First-principles data

MnCl2 surface with (10-14) orientation, reaction Mn(NH2)* + Cl* → Mn vacancy + MnCl(NH2)(g) at a top Mn atom (originally bonded to 5 Cl), surface area of 1.58 nm² per cell | r2SCAN+rVV10 (remark: not checked against measurements) | desorption energy of the volatile etch product 3.16 eV
(-111) face of β-ZrF4, reaction Zr(NMe2)2* + 2 F* → Zr vacancy + ZrF2(NMe2)2(g) at a top Zr atom (originally bonded to 6 F), surface area of 1.80 nm² per cell | ωB97M-V//r2SCAN+rVV10 (remark: not checked against measurements; a state may be metastable) | desorption energy of the volatile etch product 3.05 eV